DFT results

r2SCAN+rVV10 run on single Re adatom on bare rutile TiO2(110), prior to any reaction with the substrate (remark: this method missed its lab check; rests on an intact structure that is metastable against reacting with the surface; depends on the slab's thickness) finished: binding energy against the free atom (positive if bound) = 2.75 eV
rev-vdW-DF2 run on single Mg adatom on 1L-MoTe₂, prior to any reaction with the substrate (remark: the same calculation in r2SCAN+rVV10 missed its lab check) finished: binding energy against the free atom (positive if bound) = 0.29 eV
HSE06+D3(BJ)//r2SCAN+rVV10 run on individual Sb atom on an uncovered InP(110) substrate, prior to any reaction with the substrate (remark: the same calculation in r2SCAN+rVV10 missed its lab check) finished: binding energy against the free atom (positive if bound) = 2.15 eV
r2SCAN+rVV10 run on individual Fe atom on an uncovered GaN(10-10) substrate, prior to any reaction with the substrate (remark: this method missed its lab check; the intact adatom is only metastable) finished: binding energy against the free atom (positive if bound) = 2.87 eV
DFT-PBEsol run on a single Bi adatom on monolayer 1T-SnS2, unreacted with the surface (remark: the same calculation in r2SCAN+rVV10 missed its lab check; the intact adatom is only metastable) finished: binding energy against the free atom (positive if bound) = 1.40 eV
rev-vdW-DF2 run on single Pd atom adsorbed on the pristine β-Si₃N₄(0001) surface, prior to any reaction with the substrate (remark: the same calculation in r2SCAN+rVV10 missed its lab check; the surface is metastable, as it has a lower form) finished: binding energy against the free atom (positive if bound) = 4.05 eV